Computed values

formula & space group & method & result \\
\hline
Ni$_{13}$Gd$_4$C$_4$ & #65 & DFT-r2SCAN & μ_0M_s 1.18 T; spin polarization at E$_F$ 11 % \\
NpIn$_3$F$_7$ & #8 & r2SCAN+U & μ_0M_s 0.15 T \\
IrLa$_3$Sb & #62 & r2SCAN+rVV10 & μ_0M_s 0.032 T; spin polarization at E$_F$ 17 % \\
C$_{22}$H$_{32}$MnN$_{12}$O$_{10}$ & #2 & r2SCAN+rVV10 & μ_0M_s 0.087 T \\
FeHfB$_2$ & #62 & DFT-r2SCAN & μ_0M_s 0.50 T; spin polarization at E$_F$ -28 % \\
MnV$_6$Si & #200 & DFT-r2SCAN & μ_0M_s 0.012 T; spin polarization at E$_F$ -3 % \\
Pt$_9$Cr$_2$Mo & #123 & DFT-r2SCAN & μ_0M_s 0.48 T; spin polarization at E$_F$ 57 % \\
ZnCo$_4$Ta & #216 & DFT-r2SCAN & μ_0M_s 0.82 T; spin polarization at E$_F$ -56 % \\
double perovskite Ti$_2$FeCaO$_6$ & - & r2SCAN+U & μ_0M_s 0.44 T \\
AlCo$_5$Ta$_2$B$_2$ & #127 & DFT-r2SCAN & μ_0M_s 0.43 T; spin polarization at E$_F$ 79 % \\
TiNp$_2$K$_2$S$_6$ & #12 & r2SCAN+rVV10 & μ_0M_s 0.32 T; spin polarization at E$_F$ 100 % \\
NiZn$_2$TeO$_6$ & #15 & r2SCAN+U & μ_0M_s 0.21 T \\